## AlGaN2(0001)/Ni3Ge interface
r2SCAN with HSE06 band edges results
remark: this method failed its lab check
n-type Schottky barrier height: 1.96 eV
p-type Schottky barrier height: 2.22 eV

## Pnma TiSi(110) on Pn-3m Cu2O(110)
r2SCAN+rVV10 results
shortest nearest-neighbor distance across the interface: 1.79 Å
interfacial dipole: -0.35 eV

## TiAl on AlGaN2(000-1)
r2SCAN results
interface energy: -0.63 J m⁻²

## orthorhombic ZrGe2(010) on a rhombohedral YOF(0001) substrate
r2SCAN+rVV10 results
remark: this method failed a lab check: work of separation
work of separation: 0.55 J m⁻²